Compound; Symmetry; System; Theory; Remark; Result
initially bare amorphous Al2O3 surface at an adsorbed HF coverage of 0.9 nm⁻²; -; 1.11 nm² cell; HSE06//r2SCAN+rVV10; "a rebuilt layer, which a real surface needn't reach; one patch of a glass that a learned potential made"; shift of the vacuum level from the unmodified surface (against the potential deep in the slab) 0.25 eV
C; Fd-3m, #227; substitutional Cl atom, charge -2, spin 1/2, about Cs symmetry, nucleus: C with 4 C at 1.53 to 1.55 Å, 2.35 Å from the atom with the most spin; HSE06; -; "principal ¹³C hyperfine value (smallest in size) 14.8 MHz; principal ¹³C hyperfine value (middle in size) 15.5 MHz; principal ¹³C hyperfine value (largest in size) 18.8 MHz; core-polarization part of the isotropic ¹³C hyperfine coupling -0.52 MHz"
wurtzite ZnO with Be on 8.33% of the cation sites; -; (0001) film at +1% biaxial strain, one quasi-random Zn44Be4O48 cell; LDA; not checked against measurements; "lattice constant a 3.173 Å; lattice constant c 5.031 Å"
the reaction Al(CH3)* → Al* + CH3* on Al/Ni-terminated NiAl(110) precovered with 12.8 Al per nm²; -; 0.94 nm² cell; RPBE//rev-vdW-DF2; -; "activation barrier from the adsorbed reactant 0.67 eV; energy of the transition state less that on the clean surface, both relative to the gas -0.92 eV"
wurtzite AlN:Sc with 50% cation substitution and Sc columns running along the c axis; -; stress-free, Al24Sc24N48 cell, single domain; PBEsol; functionals disagree widely; piezoelectric constant d33,f of a clamped film (along c) 46.59 pm/V
oxygen vacancy in amorphous In–Ga–Zn–O (In:Ga:Zn = 5:1:3); -; 168-atom sample no. 3; DD-PBE0; "a learned potential made the glass; not checked against measurements"; long-range migration barrier from the deepest site (charge +2) 1.63 eV
two layers of pseudomorphic Mo on Ta(110); -; -; RPBE; the added element's arrangement is assumed; work function 4.22 eV
bare W(110); -; "HfCl4 adsorbed on a full inhibitor layer of methanethiol (bound by MeSH → CH3S* + ½ H2; 8.1 per nm²), 1.48 nm² cell, gas at 10 Pa"; transition-state theory on optB88-vdW//r2SCAN+rVV10; "not checked against measurements; with estimated vibrations"; log10 of the equilibrium fractional coverage by the intact molecule, ignoring reactions (250 °C) -8.0